{"formula": "amorphous InGaZnO4 (cooled at 270 K/ps)", "case": "O atom (bonded to 1 In, 1 Ga and 1 Zn at 1.83 to 2.09 Å), defect-free, quenched sample 8", "xc": "r2SCAN with semicore states", "remark": "such values missed their lab check; a learned potential made the glass", "quadrupole coupling C_Q of ¹⁷O [MHz]": 5.20}